DFT results

At the WC level, AlGaCu₂S₄ (P1, No. 1) shows a calculated E_gap of 0.22 eV.